| crystal | space group | method | E_f [eV/atom] |
|---|---|---|---|
| C13H16O3 | P21 | r2SCAN+rVV10 | -0.26 |
| BiCu2AlS4 | No. 121 | r2SCAN | -0.59 |
| Ca11Ga7 | No. 225 | r2SCAN | -0.44 |
| Ca3In2 | No. 136 | r2SCAN | -0.50 |
| C6H15CdN9O3 | No. 9 | r2SCAN+rVV10 | -0.28 |
| Na6CaI8 | No. 225 | r2SCAN+rVV10 | -1.55 |
| AuHI | No. 69 | r2SCAN+rVV10 | 0.00 |
| C4H10Cl4NbS2 | No. 4 | r2SCAN+rVV10 | -0.52 |
| ordered TiIn0.5Ga0.5 | No. 123 | r2SCAN | -0.35 |
| ScNi4Ga2Al | R-3m | r2SCAN | -0.53 |
| C18H13N3O | No. 2 | r2SCAN+rVV10 | -0.02 |
| C7H18N2O6 | No. 4 | r2SCAN+rVV10 | -0.56 |
| Ca6CuZn2 | No. 71 | r2SCAN | -0.07 |
| LiPdPtGa | No. 119 | r2SCAN | -0.76 |
| NiRhZnIn | No. 47 | r2SCAN | -0.32 |
| HgOsO4 | No. 15 | r2SCAN+rVV10 | -0.81 |